{"formula": "tetragonal HfY2As3", "sg": "No. 139", "xc": "r2SCAN", "mean Bader basin volume (Y) [Å³]": 15.0, "mean Bader basin volume (Hf) [Å³]": 15.3, "mean Bader basin volume (As) [Å³]": 30.3}
{"formula": "ZrNiAl-type SnPdLa", "xc": "r2SCAN", "mean interband ε2 from 800 to 2500 nm": 29}
{"formula": "hexagonal SnNi2Sr", "sg": "No. 194", "xc": "r2SCAN", "resistivity times mean free path along worst axis [×10⁻¹⁶ Ω m²]": 65.2}
{"formula": "BaMgGa2Sn2", "sg": "P-3m1", "xc": "r2SCAN", "absorption of a small sphere in water (400 to 700 nm) [μm²/μm³]": 11, "absorption of a small sphere in water (700 to 1350 nm) [μm²/μm³]": 3.3}
{"formula": "monoclinic SnCa2O2Se2", "sg": "No. 12", "xc": "r2SCAN", "remark": "elastically unstable", "elastic constant (C46) [GPa]": 12.3}
{"formula": "monoclinic AlEu2H7", "sg": "No. 15", "xc": "r2SCAN", "electrons per atom (filled shells, Eu 5d)": 1.4, "band centre from the valence band top (filled shells, Eu 5d) [eV]": -4.80, "electrons per atom (filled shells, Eu 4f)": 6.9, "band centre from the valence band top (filled shells, Eu 4f) [eV]": -0.29, "electrons per atom (filled shells, Al 3p)": 1.8, "band centre from the valence band top (filled shells, Al 3p) [eV]": -5.79}
{"formula": "Ru3PdAl4", "sg": "Pmmm", "xc": "r2SCAN", "volume [Å³ per atom]": 13.4}
{"formula": "orthorhombic SnAu5Y6", "sg": "No. 65", "xc": "r2SCAN", "states at the Fermi level per eV per atom of its element (Y 4d)": 0.73, "states at the Fermi level per eV per atom of its element (Au 5d)": 0.078, "states at the Fermi level per eV per atom of its element (Sn 5s)": 0.026, "states at the Fermi level per eV per atom of its element (Sn 5p)": 0.25}
{"formula": "Mg2AgAu4Zn", "sg": "P4/mmm", "xc": "r2SCAN", "nearest neighbours (Au–Zn) [Å]": 2.75, "nearest neighbours (Mg–Au) [Å]": 2.75, "nearest neighbours (Ag–Au) [Å]": 2.87}
{"formula": "Cu3MoS4", "sg": "P-43m", "xc": "r2SCAN", "wavelength (dip in reflectance) [nm]": 610, "reflectance (dip in reflectance) [%]": 23}
{"formula": "triclinic TiGaF6", "sg": "No. 2", "xc": "HSE06", "sizes of the largest moments within atomic spheres (Ti) [μB]": 0.73}
{"formula": "monoclinic SnPdS4", "sg": "No. 10", "xc": "r2SCAN+rVV10", "shear modulus [GPa]": 25.2, "Young's modulus [GPa]": 63.0, "Poisson ratio": 0.25, "density [g/cm³]": 4.75, "hydrostatic bulk modulus [GPa]": 27.5, "universal anisotropy index": 5.9}